DFT results

r²SCAN+SOC gives the (001) surface of Y2HfN3 [I4/mmm] (14.1 Å film) a γ$_{surf}$ of 1.03 J/m². HSE06 hybrid DFT gives orthorhombic Zn$_{3}$CuSr [No. 63] a calculated band gap E$_{g}$ of 0.00 eV. DFT (PBEsol) gives tetragonal Sc$_{3}$Se [No. 82] a near-Fermi-level density of states (DOS, window half-width ≈ 0.4 eV) of 1.190 states/eV per atom. HSE06 hybrid DFT predicts that substitutional W on the vanadium site in tetragonal AgVZr [No. 129] (1 in 8) has a substitutional energy of -0.02 eV.